1. CsAuBr6 (space group P-1): r²SCAN+rVV10 shifted to the HSE06 gap zero-frequency electronic refractive index 2.28, ε_inf 5.18, refractive index at 589 nm 2.61, optical birefringence (λ → ∞) 0.468, birefringence value (Δn) at λ = 589 nm 0.668, absorption threshold for vertical transitions at α = 1 μm⁻¹ 2.40 eV
2. tetragonal Ba₂Tb₂Cu₂Ti₂O₁₁ (space group P4/mmm): r²SCAN+U NN Ti–O separation 1.86 Å, NN Cu–O separation 1.95 Å, NN Tb–O separation 2.41 Å, NN Ba–O separation 2.77 Å